Relaxed structures from a DFT study of ZnEt2 adsorbed on GaAs(100)-(2×2), ending in As dimers with one H each

They can include metastable forms and reference structures, such as a clean host or a free molecule. Learned potentials proposed many of the starting structures, and made any amorphous part.

A slab (As40C4Ga32H18Zn), relaxed in r2SCAN+rVV10 with the first 36 atoms held:
95
Lattice="11.2952 0 0 0 11.2952 0 0 0 38" pbc="T T F"
H 3.93 3.989 5
H 10.189 4.482 5
H 9.578 9.637 5
H 4.541 10.13 5
As 6.582 0.918 6.049
As 1.889 1.906 6.049
As 0.935 6.565 6.049
As 7.537 7.554 6.049
As 3.645 3.647 6.444
As 10.473 4.824 6.444
As 9.293 9.295 6.444
As 4.826 10.472 6.444
Ga 2.819 0.202 7.573
Ga 5.653 2.621 7.573
Ga 0.199 2.83 7.589
Ga 2.625 5.642 7.589
Ga 8.466 5.85 7.573
Ga 0.005 8.269 7.573
Ga 5.846 8.477 7.589
Ga 8.273 11.289 7.589
As 9.883 1.412 8.899
As 7.059 4.236 8.864
As 4.236 7.059 8.899
As 1.412 9.883 8.864
As 4.236 1.412 9.125
As 9.883 7.059 9.125
As 1.412 4.236 9.158
As 7.059 9.883 9.158
Ga 0 0 10.434
Ga 5.648 0 10.434
Ga 2.824 2.824 10.434
Ga 8.471 2.824 10.434
Ga 0 5.648 10.434
Ga 5.648 5.648 10.434
Ga 2.824 8.471 10.434
Ga 8.471 8.471 10.434
As 4.287 4.194 11.841
As 9.83 4.281 11.838
As 9.935 9.839 11.84
As 4.185 9.925 11.839
As 1.452 1.363 11.853
As 7.019 1.462 11.852
As 7.101 7.008 11.854
As 1.372 7.108 11.853
Ga 8.494 0.004 13.113
Ga 11.272 2.826 13.111
Ga 2.846 5.65 13.118
Ga 5.624 8.464 13.114
Ga 5.653 2.851 13.4
Ga 8.469 5.622 13.403
Ga 0.002 8.491 13.4
Ga 2.822 11.268 13.398
As 1.404 4.241 14.445
As 7.06 9.879 14.437
As 9.881 1.419 14.475
As 4.239 7.056 14.485
As 4.236 1.413 14.861
As 7.063 4.234 14.911
As 9.885 7.055 14.872
As 1.413 9.879 14.901
Ga 11.266 0.239 16.083
Ga 8.502 2.581 16.109
Ga 2.587 2.857 16.061
Ga 0.236 5.613 16.088
Ga 5.612 5.873 16.109
Ga 2.847 8.224 16.101
Ga 8.246 8.513 16.067
Ga 5.889 11.264 16.058
As 10.492 3.628 17.231
As 3.635 4.819 17.221
As 4.817 9.309 17.214
As 9.293 10.479 17.206
As 7.543 0.9 17.623
As 0.941 1.895 17.618
As 1.9 6.553 17.639
As 6.57 7.575 17.608
H 6.823 3.865 18.419
H 9.955 7.559 18.373
H 9.624 10.152 18.64
H 10.188 3.958 18.677
H 3.943 4.459 18.655
H 4.512 9.652 18.655
Zn 8.303 5.794 19.181
C 9.765 7.065 19.335
C 7.013 4.355 19.384
H 10.682 6.513 19.567
H 6.062 4.812 19.677
H 8.39 2.836 20.152
H 8.578 8.677 20.218
C 7.452 3.325 20.43
C 9.485 8.103 20.426
H 10.307 8.82 20.537
H 6.712 2.529 20.562
H 7.608 3.789 21.407
H 9.345 7.631 21.402

A slab (As40C4Ga32H18Zn), relaxed in r2SCAN+rVV10 with the first 36 atoms held:
95
Lattice="11.2952 0 0 0 11.2952 0 0 0 38" pbc="T T F"
H 3.93 3.989 5
H 10.189 4.482 5
H 9.578 9.637 5
H 4.541 10.13 5
As 6.582 0.918 6.049
As 1.889 1.906 6.049
As 0.935 6.565 6.049
As 7.537 7.554 6.049
As 3.645 3.647 6.444
As 10.473 4.824 6.444
As 9.293 9.295 6.444
As 4.826 10.472 6.444
Ga 2.819 0.202 7.573
Ga 5.653 2.621 7.573
Ga 0.199 2.83 7.589
Ga 2.625 5.642 7.589
Ga 8.466 5.85 7.573
Ga 0.005 8.269 7.573
Ga 5.846 8.477 7.589
Ga 8.273 11.289 7.589
As 9.883 1.412 8.899
As 7.059 4.236 8.864
As 4.236 7.059 8.899
As 1.412 9.883 8.864
As 4.236 1.412 9.125
As 9.883 7.059 9.125
As 1.412 4.236 9.158
As 7.059 9.883 9.158
Ga 0 0 10.434
Ga 5.648 0 10.434
Ga 2.824 2.824 10.434
Ga 8.471 2.824 10.434
Ga 0 5.648 10.434
Ga 5.648 5.648 10.434
Ga 2.824 8.471 10.434
Ga 8.471 8.471 10.434
As 4.29 4.192 11.839
As 9.83 4.278 11.839
As 9.934 9.842 11.84
As 4.184 9.925 11.84
As 1.452 1.362 11.854
As 7.019 1.463 11.852
As 7.1 7.008 11.854
As 1.372 7.109 11.851
Ga 8.496 0.01 13.116
Ga 11.267 2.817 13.116
Ga 2.847 5.65 13.11
Ga 5.624 8.465 13.114
Ga 5.656 2.852 13.402
Ga 8.463 5.616 13.402
Ga 0.003 8.496 13.396
Ga 2.823 11.271 13.4
As 1.412 4.234 14.433
As 7.057 9.887 14.435
As 9.872 1.423 14.491
As 4.232 7.058 14.481
As 4.242 1.414 14.864
As 7.063 4.231 14.921
As 9.887 7.05 14.86
As 1.409 9.884 14.901
Ga 8.258 8.518 16.046
Ga 11.267 0.243 16.093
Ga 8.502 2.589 16.142
Ga 2.586 2.854 16.058
Ga 0.238 5.603 16.065
Ga 5.607 5.878 16.1
Ga 2.845 8.231 16.098
Ga 5.892 11.267 16.068
As 10.503 3.636 17.236
As 3.615 4.832 17.225
As 4.814 9.313 17.213
As 9.295 10.468 17.219
As 7.546 0.892 17.644
As 0.947 1.902 17.622
As 1.878 6.564 17.626
As 6.567 7.592 17.587
H 6.593 3.704 18.528
H 7.926 4.838 18.464
H 10.233 3.993 18.677
H 3.91 4.474 18.667
H 4.514 9.646 18.656
H 9.609 10.1 18.651
C 7.178 4.405 19.142
Zn 5.975 5.821 19.75
H 8.505 2.836 19.923
H 3.95 7.298 19.915
C 7.866 3.651 20.282
H 5.941 8.813 20.504
C 4.717 7.004 20.641
H 8.493 4.315 20.882
H 7.137 3.2 20.961
C 5.371 8.249 21.248
H 4.183 6.445 21.418
H 4.634 8.935 21.678
H 6.07 7.989 22.047
